DFT results

BaPtAl intermetallic (#198)
functional: r2SCAN
share of sunlight that a flat surface absorbs: 52 %
plasmonic quality −ε1/ε2 at 633 nm: 0.00
reflectance at 633 nm: 41 %
transmittance of daylight through a film 10 nm thick: 28 %
contrast of the reflectance between polarisations at 633 nm: 0 points

BaMg4Hg5 intermetallic (#166)
functional: r²SCAN+rVV10
share of sunlight that a flat surface absorbs: 23 %
plasmonic quality −ε1/ε2 at 633 nm: 0.94
reflectance at 633 nm: 79 %
transmittance of daylight through a film 10 nm thick: 19 %
contrast of the reflectance between polarisations at 633 nm: 8 points

SrAlSn intermetallic (#156)
functional: r2SCAN
share of sunlight that a flat surface absorbs: 56 %
plasmonic quality −ε1/ε2 at 800 nm: 0.00
reflectance at 800 nm: 33 %
transmittance of daylight through a film 10 nm thick: 25 %
contrast of the reflectance between polarisations at 800 nm: 0 points
ratio of the second-greatest to the greatest of the three principal plasma energies: 1

calcium magnesium phosphide (CaMgP2) (#166)
functional: r2SCAN
share of sunlight that a flat surface absorbs: 43 %
plasmonic quality −ε1/ε2 at 532 nm: 0.03
reflectance at 532 nm: 37 %
transmittance of daylight through a film 10 nm thick: 71 %
contrast of the reflectance between polarisations at 532 nm: 65 points

barium magnesium germanide (BaMg2Ge2) (#139)
functional: r2SCAN
share of sunlight that a flat surface absorbs: 54 %
plasmonic quality −ε1/ε2 at 633 nm: 0.00
reflectance at 633 nm: 48 %
transmittance of daylight through a film 10 nm thick: 24 %
contrast of the reflectance between polarisations at 633 nm: 5 points
ratio of the second-greatest to the greatest of the three principal plasma energies: 0.99

Y2SbS (#166)
functional: r2SCAN
share of sunlight that a flat surface absorbs: 59 %
plasmonic quality −ε1/ε2 at 633 nm: 0.00
reflectance at 633 nm: 29 %
transmittance of daylight through a film 10 nm thick: 53 %
contrast of the reflectance between polarisations at 633 nm: 3 points
ratio of the second-greatest to the greatest of the three principal plasma energies: 1

Y2CuAl intermetallic (#225)
functional: r2SCAN
share of sunlight that a flat surface absorbs: 48 %
plasmonic quality −ε1/ε2 at 555 nm: 0.00
reflectance at 555 nm: 44 %
transmittance of daylight through a film 10 nm thick: 31 %
contrast of the reflectance between polarisations at 555 nm: 0 points
ratio of the second-greatest to the greatest of the three principal plasma energies: 1

CaAg2Al3 intermetallic (#191)
functional: r2SCAN
share of sunlight that a flat surface absorbs: 37 %
plasmonic quality −ε1/ε2 at 300 nm: 0.79
reflectance at 300 nm: 58 %
transmittance of daylight through a film 10 nm thick: 24 %
contrast of the reflectance between polarisations at 300 nm: 1 points
ratio of the second-greatest to the greatest of the three principal plasma energies: 0.98